Simulation summary

When the reaction [C2H3O2]* + HfCp(OMe)3 → OMe* + [C2H3O2]Hf(C5H5)(OMe)2* (HfCp(OMe)3 = (cyclopentadienyl)trimethoxohafnium) at a full inhibitor layer of acetic acid (bound by AcOH → C2H3O2* + ½ H2; 7.6 per nm²) on bare Ru(0001) slab (10 Pa gas pressure, 1.57 nm² cell) is calculated with transition-state theory on r²SCAN+rVV10 (remark: not checked against measurements; from a constrained structure, not a true saddle; its electronic state is in doubt; with estimated vibrations), the log10 of the prefactor of the reaction from the adsorbed state in s⁻¹ (250 °C) is 9.1 and the log10 of the rate constant of the reaction from the adsorbed state in s⁻¹ (250 °C) is -39.7.
When the gas-phase dissociative ionization e⁻ + BMe2(NMe3) → BMe(NMe3) + CH3⁺ + 2 e⁻ is calculated with ωB97M-V//ωB97X-D3(BJ) (remark: not checked against measurements), the thermochemical threshold energy at 0 K is 13.35 eV.
When the gas-phase dissociative ionization e⁻ + GeMe3(NHMe) → GeMe3⁺ + NHMe + 2 e⁻ is calculated with ωB97M-V//ωB97X-D3(BJ) (remark: not checked against measurements), the thermochemical threshold energy at 0 K is 9.71 eV.
When the mean spectrum of 8 random O atoms in Ga2O3 (amorphous) (melt-quench model no. 3, without defects, 1 eV smearing, energy calibration from the experimental ZnO peak position) is calculated with LAK with a full core hole on r²SCAN geometries (remark: such values missed their lab check; a learned potential made the glass), the onset of the O K-edge absorption (where the cross-section reaches 0.25 Mb) is 532.74 eV, the centroid of the O K-edge absorption (over 528 to 548 eV) is 538.96 eV, the peak energy of the O K-edge absorption (1st of 2 peaks) is 534.7 eV and the peak energy of the O K-edge absorption (2nd of 2 peaks) is 537.6 eV.
We ran HSE06 on r²SCAN+rVV10 geometries on a vacancy of N at the 180° domain wall on (10-10) in wurtzite AlN (the zigzag inversion boundary IDB*, charge +3, one defect per 93 Å² of wall) (remark: not checked against measurements; uncorrected for its images' field, which can attract the wall) and found that its binding energy to the wall (positive if they attract) is 0.535 eV and its size of its energy difference between the two domains is 0.000 eV.
When gaseous WOS2 (name: oxodisulfidotungsten) is calculated with ωB97X-D3(BJ), the Hirshfeld charge on the W atom is 0.70 e, the Hirshfeld charge on the O atom is -0.30 e and the Hirshfeld charge on each S atom is -0.20 e.
We ran binary-encounter-Bethe (BEB) theory on Hartree-Fock orbitals with an ωB97M-V threshold on gaseous Mo(NtBu)2Br (name: bromobis(tert-butylimido)molybdenum) (remark: not checked against measurements; Hartree-Fock's electronic state may differ from DFT's) and found that its total electron-impact ionization cross section at 50 eV is 30.4 Å², its total electron-impact ionization cross section at 70 eV is 32.3 Å², its total electron-impact ionization cross section at 100 eV is 31.5 Å², its total electron-impact ionization cross section at 200 eV is 25.1 Å², its total electron-impact ionization cross section at 500 eV is 14.7 Å² and its total electron-impact ionization cross section at 1000 eV is 8.92 Å².
When an O atom (bonded to 4 In; to 3 In and 1 Zn without the defect; 2.81 Å from the defect) at interstitial H (charge -1; as a hydroxyl; nearest metals Zn at 2.3 Å, In at 2.6 Å, Zn at 2.9 Å, In at 2.9 Å and Ga at 2.9 Å) in amorphous InGaZnO4 of low density (5.53 g/cm³) is calculated with HSE06 on r²SCAN geometries (remark: such values missed their lab check; a learned potential made the glass; metals trap two of the electrons, and in HSE06 such forms are almost never as stable as charge +1), the quadrupole coupling C_Q of ¹⁷O is 2.43 MHz.
We ran RPBE//r²SCAN+rVV10 on the reaction Br* + H* → HBr(g) (recombinative desorption) at neighbouring atoms of two dimers in one row (Ge-Br and Ge-H) on otherwise hydrogen-terminated Ge(001) 2x1 surface (periodic surface cell, 2.56 nm²) (remark: not checked against measurements) and found that its reaction energy (to the separated products) is 1.81 eV.
When a Cl atom (bonded to 3 Mo of the surface; one of 2 alike) of reacted BCl3 (split into BCl (on Mo) and 2 × Cl (on Mo)) on Mo(110) (clean surface) (adsorption density 0.89 nm⁻²) is calculated with RPBE ΔSCF on r²SCAN+rVV10 geometries (remark: not checked against measurements; other products may be lower), the core-level Cl 2p3/2 binding-energy shift (relative to Cl bonded to B in gaseous BCl3, after adding the adsorbate-free surface's work function) is -2.93 eV.
We ran PBE0-D3(BJ)//ωB97X-D3(BJ) on the gas-phase DI channel e⁻ + CHF3 → 2e⁻ + CF3⁺ + H and found that its thermochemical threshold energy at 0 K is 13.40 eV.
When gaseous RuCl3(NH2) (name: amidotrichlororuthenium) is calculated with binary-encounter-Bethe (BEB) theory on Hartree-Fock orbitals with an ωB97M-V threshold (remark: not checked against measurements; Hartree-Fock's electronic state may differ from DFT's), the peak total electron-impact ionization cross section is 16.0 Å² and the electron energy at the peak of the ionization cross section is 76 eV.
When the reaction nPrCOOH → C4H7O2* + H* (by O-H scission, opening one of the surface's Si-O bonds; nPrCOOH = butanoic acid) on non-crystalline SiO2 with 4.1 surface OH groups per square nanometer (simulation cell cross-section 1.45 nm²) is calculated with HSE06-D3(BJ)//r²SCAN+rVV10 (remark: not checked against measurements; one patch of a glass that a learned potential made; the slab has a lower form), the reaction energy (from the separated reactants to the adsorbed products) is -0.76 eV.
When the F_O defect in a-In-Ga-Zn-O with a cation ratio of In:Ga:Zn = 1:1:2 (O site coordinated by one Ga (1.90 Å), two Zn (2.08, 2.25 Å) and one In (2.09 Å) in the pristine host, Fermi level at CBM, relative to ½F2 and ½O2) is calculated with HSE06 (relaxed in HSE06) (remark: a learned potential made the glass; not checked against measurements; one site in one model; the ion has left its site, so it's more like an interstitial near a neutral vacancy; includes a lasting rearrangement of the glass), the formation energy (charge -1) is -0.07 eV.
When the gas-phase dissociative electron attachment e⁻ + ZrCp(OH) → ZrCp⁻ + OH is calculated with ωB97M-V//ωB97X-D3(BJ) (remark: not checked against measurements; spin-contaminated), the thermochemical threshold energy at 0 K is 5.03 eV.
When a suspended (111)-oriented film, 0.62 nm in thickness, of copper (Fm-3m) (3 atomic planes, ordered array of 9 Cl adatoms per nm² on the upper surface, at 300 K, current flow in the [10-1] direction) is calculated with r2SCAN (remark: not checked against measurements; the adsorbed atoms are so close that they probably repel and overlap), the ballistic conductance per width (Fermi level shifted by -0.2 eV) is 7.23 G₀/nm, the ballistic conductance per width (Fermi level shifted by -0.1 eV) is 7.23 G₀/nm, the ballistic conductance per width (Fermi level shifted by +0.1 eV) is 7.66 G₀/nm and the ballistic conductance per width (Fermi level shifted by +0.2 eV) is 8.14 G₀/nm.
We ran LC-ωPBE on a Ga dangling bond back-bonded to three N atoms near the HfO2/GaN(0001) interface (0.7 Å into the GaN from interface 1, the Ga face, (0001), of GaN against HfO2, total charge 0, reaction: Ga• + H2 → Ga-H + H) (remark: one path at one site in one model; the released atom ends up bonded, not free; not checked against measurements) and found that its energy of the initial state relative to the neutral dangling bond alone and H2 in the gas is 0.31 eV and its reaction energy from separated reactants to separated products is 0.88 eV.
When the reaction Mo((CH3)3CN)2(N(CH3)2)N* → Mo((CH3)3CN)2(N(CH3)2)* + N* on Mo/N-terminated β-Mo2N(001) is calculated with r²SCAN+rVV10//rev-vdW-DF2 (remark: this method puts whole depositions too far uphill; the program warned about an electronic state), the reaction energy (each species adsorbed separately) is 0.02 eV.
When a short-circuited Al(111)/wurtzite Al0.67Sc0.33N(0001)/Al(111) capacitor (8 cation planes thick, ordered alloy with zigzag chains of the rarer cation, fcc Al strained to fit the film, abrupt single-domain model, with 1/3 F added for each outermost cation at its top interface, polarized toward the top interface) is calculated with PBEsol on r²SCAN+rVV10 geometries (remark: not checked against measurements; an electrode reconstructed), the out-of-plane electric field in the film (negative if it opposes the polarization) is -0.5 MV/cm.
When the gas-phase reaction SnH3Et → SnH2 + C2H6 is calculated with ωB97M-V//PBE0-D3(BJ) (remark: not checked against measurements), the activation enthalpy at 298 K (one step) is 231.8 kJ/mol, the Gibbs energy of activation at 298 K and 1 bar (one step) is 229 kJ/mol, the Gibbs energy of activation at 500 K and 1 bar (one step) is 228 kJ/mol and the Gibbs energy of activation at 700 K and 1 bar (one step) is 226 kJ/mol.
We ran HSE06 on the H–vacancy complex (H_i–V_Si) in zinc-blende SiGe (spin-1/2 center in the ordered alloy, -2 charge state, symmetry close to Cs) and found that its net spin on all the Ge atoms is 0.60 electrons, its net spin on all the H atoms is 0.03 electrons and its net spin on all the Si atoms is 0.36 electrons.
We ran r²SCAN-D4//ωB97X-D3(BJ) on the EI fragmentation CrS + e⁻ → S⁺ + Cr + 2e⁻ in the gas phase (remark: not checked against measurements) and found that its thermochemical threshold energy at 0 K is 13.71 eV.
When the aqueous equilibrium [AuCl2(H2O)2]⁺ + Cl⁻ ⇌ [AuCl3(H2O)] + H2O is calculated with PBE0-D3(BJ)/SMD//B3LYP-D4 with 12 explicit outer waters (remark: the same calculation in ωB97M-V/SMD missed its lab check; the method's mean absolute error on like measurements is 2.2 log units), the log10 of the binding constant at 25 °C is 4.3.
When SiCl2 on β-Si3N4(0001) with surface coverages of 6.0 NH2/nm² and 6.0 NH/nm² (molecular adsorbate, areal density 0.67 nm⁻²) is calculated with r²SCAN+rVV10 (remark: at best metastable, as a reacted form is lower in r2SCAN+rVV10), the net Bader charge on the adsorbate is -0.03 e and the vacuum level shift on adsorption is 1.27 eV.